amorphous InGaZnO4 of low density (4.75 g/cm³), O atom (bonded to 2 In and 2 Zn; 3.75 Å from the defect) at interstitial H (charge -1; as a hydroxyl; nearest metals Ga at 2.4 Å, Zn at 2.6 Å, In at 2.8 Å, Zn at 3.3 Å and Zn at 3.4 Å) / LAK on r²SCAN geometries (remark: such values missed their lab check; a learned potential made the glass; metals trap two of the electrons, and in HSE06 such forms are almost never as stable as charge +1; includes a lasting rearrangement of the glass) / oxygen-17 quadrupolar coupling C_Q 1.36 MHz